Simulation summary

Within r²SCAN, the (021) surface plane of CrB-type HfAl (top layer Al, then Hf) is found to have an outward displacement of the outermost Al atoms relative to the slab centre of 0.01 Å.

Within r²SCAN, the (114) surface plane of tetragonal La12MgIn3 [#123] (top layer La12MgIn3, then La12MgIn3) is found to have an outward displacement of the outermost In atoms relative to the slab centre of -0.23 Å and an outward displacement of the outermost Mg atoms relative to the slab centre of -0.07 Å.

The (100) surface of juangodoyite Na2Cu(CO3)2 [P21/c] (ending in NaO over O) was studied in r²SCAN, where its outward displacement of the outermost Na atoms relative to the slab centre equals -0.45 Å and its outward displacement of the outermost O atoms relative to the slab centre equals -0.20 Å.

Within r²SCAN+rVV10, the (100) surface plane of tetragonal CaSnP [#129] (top layer a half layer of CaSnP, then CaSnP) is found to have an outward displacement of the outermost Ca atoms relative to the slab centre of -0.26 Å, an outward displacement of the outermost Sn atoms relative to the slab centre of -0.02 Å and an outward displacement of the outermost P atoms relative to the slab centre of -0.08 Å.